| crystal | case | method | remark | result |
|---|---|---|---|---|
| reaction Ni(CH2CHCH2)(Cp)* → Ni(CH2CHCH2)* + (Cp)* on Ni-terminated δ-Ni2Si(100) (axes b < a < c) | - | harmonic transition-state theory on optB88-vdW//rev-vdW-DF2 | the same calculation in rev-vdW-DF2 missed its lab check on barriers; an adsorbate's ring lies on the surface, and has nearly left its metal; the saddle has no imaginary mode on a rigid slab | log10 of the rate constant of the forward reaction in s⁻¹ at 200 °C 10.8; log10 of the rate constant of the forward reaction in s⁻¹ at 300 °C 11.2; log10 of the rate constant of the forward reaction in s⁻¹ at 400 °C 11.6 |
| NH3* dissociation to NH2* and H* on the Ir(111) surface at a Cp precoverage of 1.2 nm⁻² | 1.61 nm² cell | harmonic transition-state theory on rev-vdW-DF2 | this method missed its lab check on clean surfaces' barriers | log10 of the rate constant of the forward reaction in s⁻¹ at 200 °C 1.5; log10 of the rate constant of the forward reaction in s⁻¹ at 300 °C 3.4; log10 of the rate constant of the forward reaction in s⁻¹ at 400 °C 4.8; log10 of the reverse rate constant in s⁻¹ at 300 °C, per site at unit coverages 5.4 |
| surface reaction MoOI2_ads → MoOI_ads + I_ads on tetragonal MoSi2(110) terminated by both Mo and Si atoms | - | harmonic transition-state theory on optB88-vdW//rev-vdW-DF2 | the same calculation in rev-vdW-DF2 missed its lab check on barriers; the saddle has no imaginary mode on a rigid slab | log10 of the rate constant of the forward reaction in s⁻¹ at 200 °C 7.6; log10 of the rate constant of the forward reaction in s⁻¹ at 300 °C 8.4; log10 of the rate constant of the forward reaction in s⁻¹ at 400 °C 9.0; log10 of the reverse rate constant in s⁻¹ at 300 °C, per site at unit coverages 10.9 |
| reaction H2* → 2 H* on Al-terminated γ-TiAl(110) precovered with 4.4 N(CH3)2 per nm² | 1.37 nm² cell | harmonic transition-state theory on r2SCAN+rVV10//rev-vdW-DF2 | the same calculation in rev-vdW-DF2 missed its lab check on clean surfaces' barriers; the saddle is mainly another motion than the bond's breaking; the slab's lower magnetic state isn't used | log10 of the rate constant of the forward reaction in s⁻¹ at 200 °C 4.4; log10 of the rate constant of the forward reaction in s⁻¹ at 300 °C 5.4; log10 of the rate constant of the forward reaction in s⁻¹ at 400 °C 6.2; log10 of the reverse rate constant in s⁻¹ at 300 °C, per site at unit coverages -6.5; log10 of the reactive sticking coefficient at 300 °C, neglecting site blocking by the layer -6.0 |
| the reaction Al(CH2CHCH2)* → Al* + CH2CHCH2* on Al-terminated NiAl(100) | - | harmonic transition-state theory on rev-vdW-DF2 | this method missed its lab check on barriers; the saddle has no imaginary mode on a rigid slab; the barrier may be too low, as DFT didn't follow the whole path | log10 of the rate constant of the forward reaction in s⁻¹ at 200 °C 10.0; log10 of the rate constant of the forward reaction in s⁻¹ at 300 °C 10.7; log10 of the rate constant of the forward reaction in s⁻¹ at 400 °C 11.2; log10 of the reverse rate constant in s⁻¹ at 300 °C, per site at unit coverages 3.4 |
| the reaction NH3* + O* → NH2* + OH* on Al/Cu-terminated η2-CuAl(001) (axes b < c < a) | - | harmonic transition-state theory on RPBE//rev-vdW-DF2 | a lower minimum lies just before the saddle | log10(kf/s⁻¹) at 200 °C, per site at unit coverages 12.7; log10(kf/s⁻¹) at 300 °C, per site at unit coverages 12.5; log10(kf/s⁻¹) at 400 °C, per site at unit coverages 12.4 |
| SiH3CH3* dissociation to SiH2CH3* + H* on the Ni/Si termination of NiSi(111), Cp-precovered at 1.9 nm⁻² | 1.54 nm² cell | harmonic transition-state theory on optB88-vdW//rev-vdW-DF2 | the same calculation in rev-vdW-DF2 missed its lab check on clean surfaces' barriers; an adsorbed state may be short-lived | log10 of the rate constant of the forward reaction in s⁻¹ at 200 °C 7.7; log10 of the rate constant of the forward reaction in s⁻¹ at 300 °C 8.2; log10 of the rate constant of the forward reaction in s⁻¹ at 400 °C 8.6 |
| elementary step Ru(dmbd)(CO)3* → Ru(CH3C(CH2)C(CH2)CH2)(CO)3* + H* on CO-precovered Ru(10-15) (5.9 CO/nm²) | 1.69 nm² cell, dmbd: 2,3-dimethylbutadiene | harmonic transition-state theory on rev-vdW-DF2 | this method missed its lab check on clean surfaces' barriers; may be too fast, as any rise to the separated fragments isn't counted | log10 of the rate constant of the forward reaction in s⁻¹ at 200 °C 10.2; log10 of the rate constant of the forward reaction in s⁻¹ at 300 °C 10.6; log10 of the rate constant of the forward reaction in s⁻¹ at 400 °C 10.9 |
| AlH(CH3)2* → Al(CH3)2* + H* on the Al-terminated RuAl(100) surface with 11.2 CO/nm² preadsorbed | 1.07 nm² cell | harmonic transition-state theory on optB88-vdW//rev-vdW-DF2 | the same calculation in rev-vdW-DF2 missed its lab check on clean surfaces' barriers; an adsorbed state may be short-lived; the surface itself rearranges; the layer rearranges into a higher form than its reference, and a lower one may exist | log10 of the rate constant of the forward reaction in s⁻¹ at 200 °C -10.5; log10 of the rate constant of the forward reaction in s⁻¹ at 300 °C -6.9; log10 of the rate constant of the forward reaction in s⁻¹ at 400 °C -4.4 |
| the reaction Ti(N(CH3)2)2Cl2* → Ti(CH3NCH2)(N(CH3)2)Cl2* + H* on Si-terminated C54-TiSi2(111) precovered with 7.3 CH3 per nm² | 1.36 nm² cell | harmonic transition-state theory on optB88-vdW//rev-vdW-DF2 | the same calculation in rev-vdW-DF2 missed its lab check on clean surfaces' barriers; the surface itself rearranges; the layer rearranges into a lower form than its reference; an adsorbed state may be short-lived; the layer has a lower arrangement that the search missed; counts from the reactant's rearranged layer; may include a further rebuilding of the surface; may be too fast, as any rise to the separated fragments isn't counted | log10 of the rate constant of the forward reaction in s⁻¹ at 200 °C -1.8; log10 of the rate constant of the forward reaction in s⁻¹ at 300 °C 0.6; log10 of the rate constant of the forward reaction in s⁻¹ at 400 °C 2.4 |
| the reaction Ti(CH3)Cp2* → Ti(CH3)(Cp)* + (Cp)* on N/Ti-terminated TiN(100) | - | harmonic transition-state theory on optB88-vdW//rev-vdW-DF2 | the same calculation in rev-vdW-DF2 missed its lab check on barriers | log10 of the rate constant of the forward reaction in s⁻¹ at 200 °C 11.7; log10 of the rate constant of the forward reaction in s⁻¹ at 300 °C 11.9; log10 of the rate constant of the forward reaction in s⁻¹ at 400 °C 12.1; log10 of the reverse rate constant in s⁻¹ at 300 °C, per site at unit coverages 9.8 |
| the reaction Si2H6* → SiH3SiH2* + H* on Si-terminated PtSi(011) (axes b < a < c) precovered with 15.8 Si per nm² | 1.58 nm² cell | harmonic transition-state theory on rev-vdW-DF2 | this method missed its lab check on clean surfaces' barriers; the search may have missed a lower arrangement of the layer | log10 of the rate constant of the forward reaction in s⁻¹ at 200 °C 4.8; log10 of the rate constant of the forward reaction in s⁻¹ at 300 °C 5.9; log10 of the rate constant of the forward reaction in s⁻¹ at 400 °C 6.7; log10 of the reaction probability per gas-surface collision at 300 °C -5.6 |
| step RhCl(CO)2* + Si* → Rh(CO)2* + SiCl* on Rh(211) with a preadsorbed Si coverage of 3.7 nm⁻² | 1.07 nm² cell | harmonic transition-state theory on rev-vdW-DF2 | this method missed its lab check on clean surfaces' barriers; a bond is so stretched that an adsorbate may be little more than its pieces; a ligand is bound by another atom than usual; an adsorbed state may be short-lived; it may split as it lands; may be too fast, as any rise to the separated fragments isn't counted | log10(kf/s⁻¹) at 200 °C, per site at unit coverages 5.4; log10(kf/s⁻¹) at 300 °C, per site at unit coverages 6.7; log10(kf/s⁻¹) at 400 °C, per site at unit coverages 7.6 |
| the reaction SiH3CH3* → SiH2CH3* + H* on Si-terminated NiSi2(111) precovered with 7.8 CO per nm² | 1.15 nm² cell | harmonic transition-state theory on r2SCAN+rVV10//rev-vdW-DF2 | the same calculation in rev-vdW-DF2 missed its lab check on clean surfaces' barriers; an adsorbed state may be short-lived; the layer has a lower arrangement that the search missed; the surface itself rearranges; the layer is metastable | log10 of the rate constant of the forward reaction in s⁻¹ at 200 °C 6.5; log10 of the rate constant of the forward reaction in s⁻¹ at 300 °C 7.3; log10 of the rate constant of the forward reaction in s⁻¹ at 400 °C 7.9 |
| elementary step AlI3* → AlI2* + I* on IrAl(110) (Al/Ir termination, PF3 precoverage 2.9 nm⁻²) | 1.02 nm² cell | harmonic transition-state theory on rev-vdW-DF2 | this method missed its lab check on clean surfaces' barriers; an adsorbed state may be short-lived; the saddle has no imaginary mode on a rigid slab; the layer rearranges into a higher form than its reference, and a lower one may exist; may be too fast, as any rise to the separated fragments isn't counted | log10 of the rate constant of the forward reaction in s⁻¹ at 200 °C 11.9; log10 of the rate constant of the forward reaction in s⁻¹ at 300 °C 12.0; log10 of the rate constant of the forward reaction in s⁻¹ at 400 °C 12.1 |
| Hf(NH3)I3* → Hf(NH2)I3* + H* on Hf/N-terminated HfN(100) | - | harmonic transition-state theory on rev-vdW-DF2 | this method missed its lab check on barriers; the barrier may be too low, as DFT didn't follow the whole path | log10 of the rate constant of the forward reaction in s⁻¹ at 200 °C 10.0; log10 of the rate constant of the forward reaction in s⁻¹ at 300 °C 10.4; log10 of the rate constant of the forward reaction in s⁻¹ at 400 °C 10.7; log10 of the reverse rate constant in s⁻¹ at 300 °C, per site at unit coverages -5.1 |